Crystal, Space group, Case, Theory, Remark, Result
Tl4V2O7, P-3m1, interstitial O, "r²SCAN, against HSE06's band edges", -, "defect's donor level, below the conduction-band bottom 2.77 eV; defect's acceptor level, above the valence-band top 1.22 eV; defect's deepest level, from the nearer band edge 1.22 eV"
ordered Mg0.5Hg0.5SiP2, #82, interstitial H atom, "r²SCAN, against HSE06's band edges", -, "defect's donor level, below the conduction-band bottom 0.61 eV; defect's deepest level, from the nearer band edge 0.61 eV; defect's acceptor level, above the valence-band top 1.59 eV; formation energy of interstitial H⁺ at the valence-band top 0.20 eV"
Bi2Sr2Se5, #164, interstitial N atom, "r²SCAN+rVV10, against HSE06's band edges", -, "defect's donor level, below the conduction-band bottom 1.11 eV; defect's acceptor level, above the valence-band top 0.43 eV; defect's deepest level, from the nearer band edge 0.43 eV"
Y4C7, #14, interstitial Mg atom, a hydrogen-like model (on r²SCAN's band mass), a hydrogen-like estimate, "defect's donor level, below the conduction-band bottom 0.00 eV; defect's deepest level, from the nearer band edge 0.01 eV"
ordered Mg0.75Hg0.25Te, #215, Li replacing Mg, "r²SCAN+rVV10, against HSE06's band edges", -, "defect's donor level, below the conduction-band bottom 1.65 eV; defect's acceptor level, above the valence-band top 0.38 eV; defect's deepest level, from the nearer band edge 0.38 eV; peak of the defect's emission 1.14 eV; defect's classical barrier to capture 0.70 eV"
HgAg2SiTe4, #121, interstitial Co atom, "r²SCAN, against HSE06's band edges", -, "defect's donor level, below the conduction-band bottom 0.08 eV; defect's deepest level, from the nearer band edge 0.23 eV"
Mo4Y2O15, #14, Ga replacing Y, "r²SCAN, against HSE06's band edges", -, "defect's donor level, below the conduction-band bottom 3.62 eV; defect's deepest level, from the nearer band edge 1.18 eV"
Ba5Ge2N6, C2/c, Tc on Ge's site, "r²SCAN, against HSE06's band edges", -, "defect's donor level, below the conduction-band bottom 0.11 eV; defect's deepest level, from the nearer band edge 0.95 eV"
SnCdAg2Se3S, #8, interstitial Cl atom, "r²SCAN+rVV10, against HSE06's band edges", -, "defect's donor level, below the conduction-band bottom 0.36 eV; defect's acceptor level, above the valence-band top 0.46 eV; defect's deepest level, from the nearer band edge 0.36 eV"
MgAg2SiSe2S2, #5, Al replacing Mg, "r²SCAN, against HSE06's band edges", -, "defect's donor level, below the conduction-band bottom 0.16 eV; defect's deepest level, from the nearer band edge 0.16 eV"
BiLaO3, #161, Bi vacancy, "r²SCAN, against HSE06's band edges", -, "defect's donor level, below the conduction-band bottom 3.22 eV; defect's acceptor level, above the valence-band top 1.17 eV"
Zn2Ga2O5, R3m, interstitial Cl, "r²SCAN, against HSE06's band edges", -, "defect's donor level, below the conduction-band bottom 0.87 eV; defect's deepest level, from the nearer band edge 0.87 eV; defect's acceptor level, above the valence-band top 2.13 eV"
zinc-blende GaN, -, interstitial Cl atom, a hydrogen-like model (on r²SCAN's band mass), a hydrogen-like estimate, "defect's donor level, below the conduction-band bottom 0.03 eV; defect's deepest level, from the nearer band edge 0.03 eV"
Pb3O4, #135, interstitial Ag atom, "r²SCAN, against HSE06's band edges", -, "defect's donor level, below the conduction-band bottom 0.15 eV; defect's acceptor level, above the valence-band top 1.94 eV; defect's deepest level, from the nearer band edge 0.15 eV"
TaAlO4, #12, interstitial Na atom, "r²SCAN, against HSE06's band edges", -, "defect's donor level, below the conduction-band bottom 0.76 eV; defect's deepest level, from the nearer band edge 0.76 eV"
MgHg2CdS4, I-42m, interstitial Zn, a hydrogen-like model (on r²SCAN+rVV10's band mass), a hydrogen-like estimate, "defect's donor level, below the conduction-band bottom 0.01 eV; defect's deepest level, from the nearer band edge 0.05 eV"
ordered InSb0.25As0.75, #215, interstitial Ag atom, a hydrogen-like model (on r²SCAN+rVV10's band mass), a hydrogen-like estimate, "defect's donor level, below the conduction-band bottom 0.00 eV; defect's deepest level, from the nearer band edge 0.00 eV"
olivine-type ZnEr2S4, -, Sr replacing Er, "r²SCAN, against HSE06's band edges", 4f levels left out, "defect's donor level, below the conduction-band bottom 2.97 eV; defect's acceptor level, above the valence-band top 0.39 eV; defect's deepest level, from the nearer band edge 0.39 eV"
In2Te5(II), C2/c, interstitial P, "r²SCAN+rVV10, against HSE06's band edges", -, "defect's donor level, below the conduction-band bottom 0.71 eV; defect's acceptor level, above the valence-band top 0.65 eV; defect's deepest level, from the nearer band edge 0.65 eV"
CuInTe2, I-42d, Sn on Cu's site, a hydrogen-like model (on r²SCAN's band mass), a hydrogen-like estimate, "defect's donor level, below the conduction-band bottom 0.01 eV"
ordered In0.75Al0.25P, #215, Au replacing In, "r²SCAN, against HSE06's band edges", -, "defect's donor level, below the conduction-band bottom 1.96 eV; defect's acceptor level, above the valence-band top 0.76 eV; defect's deepest level, from the nearer band edge 0.76 eV"
Tm3NdS6, #11, interstitial Ag atom, a hydrogen-like model (on r²SCAN's band mass), a hydrogen-like estimate; 4f levels left out, "defect's donor level, below the conduction-band bottom 0.04 eV; defect's deepest level, from the nearer band edge 0.04 eV"
ScBiS3, #161, Mo replacing Bi, "r²SCAN, against HSE06's band edges", -, "defect's donor level, below the conduction-band bottom 1.93 eV; defect's acceptor level, above the valence-band top 2.05 eV; defect's deepest level, from the nearer band edge 0.50 eV"
cinnabar (HgS), #154, interstitial F atom, "r²SCAN+rVV10, against HSE06's band edges", -, "defect's donor level, below the conduction-band bottom 1.44 eV; defect's acceptor level, above the valence-band top 0.77 eV; defect's deepest level, from the nearer band edge 0.77 eV"